DFT results

[vdW-DF3-opt1] MgHf₃As₄ [Pm3̄m]: B0 = 117 GPa
[SevenNet-l3i5 (machine-learned potential)] Sc₂O₂Se [P3̄m1]: B0 = 106 GPa
[DFT (PBEsol)] Mg₂Hg₂SeTe₃ [P3m1]: B0 = 40 GPa
[MACE-MPA-0 (machine-learned potential)] BaCa₂Zn [P4/mmm]: B0 = 19 GPa
[PET-OMAD-S (machine-learned potential)] Mg3CdO4 [Pmmm]: B0 = 153 GPa
[HISS] HfRuRhGa [F4̄3m]: B0 = 231 GPa
[DFT (PBEsol)] YBi₃O₄Se₂ [Amm2]: B0 = 85 GPa
[r2SCAN meta-GGA] Mo₅Pt [Cmmm]: B0 = 273 GPa
[DFT (PBEsol)] Sr3ZnAl3Si2 [P-62m]: B0 = 55 GPa
[DFT (PBEsol)] W₂RuPt [Pmmm]: B0 = 323 GPa
[PET-OMAD-S (machine-learned potential)] K₃La₂YTe₆ [C2/m]: B0 = 25 GPa
[PET-OMat-S (machine-learned potential)] Ba2Mg3CdGe4 [C222]: B0 = 41 GPa
[DFT (PBEsol)] Ta₂MoNi [P4/mmm]: B0 = 231 GPa
[DFT (PBEsol)] MgGeN₂ [R3m]: B0 = 138 GPa
[DFT (PBEsol)] In₃GaAl₂N₆ [P3m1]: B0 = 160 GPa
[DFT (PBEsol)] Na2InSbBr6 [R3]: B0 = 17 GPa
[DFT (PBEsol)] Cd₅ZnSe₄Te₂ [Cm]: B0 = 49 GPa
[PET-MAD-S 1.6 (machine-learned potential)] YAu3Ge [P4mm]: B0 = 108 GPa
[GFN1-xTB (tight binding)] InGaAlAs3 [P3m1]: B0 = 60 GPa
[r2SCAN meta-GGA] ordered In₀.₈Al₀.₂As [I4̄m2]: B0 = 61 GPa
[SevenNet-0 (machine-learned potential)] CaMgSi2N4 [I-4]: B0 = 141 GPa
[PET-OMAD-S (machine-learned potential)] AgCuScAlS₄ [I4̄]: B0 = 76 GPa
[DFT-LDA] Zn2OCl2 [P-3m1]: B0 = 49 GPa
[PET-OMat-S (machine-learned potential)] Ag₂ZnIn₂Se₄S [Cm]: B0 = 47 GPa